Calculations on RuTa7 (#229) with PET-OMat-S (machine-learned potential) yield a formation energy per atom of -0.12 eV/atom.